DFT results

[DFT (PBE)] C1 Ge3 [P3m1, no. 156]: DOS within ~0.4 eV of EF = 0.128 states/eV per atom
[rigid-ion Morse (force field)] Sn2SiGeO8 [Pm]: maximum phonon frequency at Γ (simulation cell) = 928.4 cm-1, mixing energy relative to SnSiO4 and SnGeO4 in the Pmn21 structure = 3.173 meV atom⁻¹